Compound; Space group; System; Method; Computed highest occupied to lowest unoccupied eigenvalue gap [eV]
AuAgS2; P-1, No. 2; Ag-site Zn, on 1 of 9 sublattice sites; r2SCAN+rVV10; 0.000